Computed values

According to HISS + transition-state theory with r2SCAN prefactors, oxygen vacancy in amorphous indium–gallium–zinc oxide (In:Ga:Zn atomic ratio 2:1:3) (simulation cell of 162 atoms, sample ID 4) (remark: a learned potential made the glass; not checked against measurements; corrected for the glass's own relaxation) has a log10 of the Arrhenius prefactor of the diffusivity in cm²/s for charge +2 between 100 and 400 °C of -1.2.